In experiments on ZnSe (F-43m), the surface energy is 0.6 J/m² ((110) face, fracture energy, fracture experiments). A (10-10) slab of 4H-ZnSe [#186] (6.9 Å thick layer) was studied in r2SCAN, where its surface energy γ equals 0.47 J m⁻².
The (110) surface of chalcopyrite AgInSe2 [I-42d] (4.3 Å film) was studied in HSEsol, where its ionization potential equals 6.58 eV.
A two-dimensional crystal of Sb2Te3 [#166] (3-layer stack) was studied in HSE06, where its E_vac − E_CBM equals 4.33 eV.
Within LDA, a sheet of Ga3Se2S is found to have an ionization potential of 5.98 eV.
The (11-20) surface of In3Al2P4As [R3m] (8.1 Å film) was studied in PBEsol+D3(BJ) (remark: doubtful: it includes the strain energy of another functional's geometry), where its surface energy γ equals 0.98 J m⁻².
Within r2SCAN, a (001) slab of fcc Cu (5.4 Å thick layer) (remark: doubtful) is found to have a D(E) averaged from about 0.2 eV below to about 0.2 eV above EF of 0.345 states/eV per atom.
A (100) slab of BaFe2S4 [#87] (3.6 Å thick layer) was studied in RPBE (remark: doubtful), where its electron work function equals 4.20 eV.
A two-dimensional crystal of Bi2Te2Se [#166] (1 monolayer) was studied in MS2, where its E_vac − E_CBM equals 4.48 eV.
Measurements on SiO2 (amorphous) find an electron affinity of 0.9 eV (298 K). A (001) slab of low cristobalite (SiO2) (6.9 Å thick layer) was studied in LDA, where its E_vac − E_CBM equals 4.65 eV.
Within PBE+D3(BJ), a (111) slab of blue gold (AuIn2) (11.3 Å thick layer) is found to have a D(E) averaged from about 0.2 eV below to about 0.2 eV above EF of 0.480 states/eV per atom.
Within PBE, a neutral B-on-Al antisite (site 1 of 2) in GaAl2BN4 [Aem2] (32-atom cell) is found to have a mean outward displacement of first-shell atoms from the defect site of -0.200 angstrom and a largest host-atom relaxation distance of 0.235 angstrom.
Within LDA, a (11-20) slab of ordered Ga0.5Al0.5P0.5As0.5 [#156] (3.9 Å thick layer) is found to have an ionization potential of 5.79 eV.